When Nb3CoC4 [Pm-3m] is calculated with DFT-PBEsol (remark: doubtful: the cell and its end members may not have kept one structure), the mixing energy relative to NbC and CoC in the Fm3̄m structure is 114.5 meV per atom. When NbCoC2 [P4/mmm] is calculated with RPA@PBEsol (remark: doubtful: it includes the strain energy of another functional's geometry), the mixing energy relative to NbC and CoC in the Fm3̄m structure is 127.6 meV per atom.